Computed values

Within PBEsol on HSE06 geometries, a defect pair of interstitial H and Ca substituting for Ga in GaN (charge +1, spin 1/2, about C1 symmetry, nucleus: Ga with 4 N at 1.93 to 1.96 Å, 1.96 Å from the atom with the most spin) is found to have an e²qQ/h for ⁶⁹Ga of 13.1 MHz and a spin density integrated over the atom's Voronoi cell of -0.001 electrons.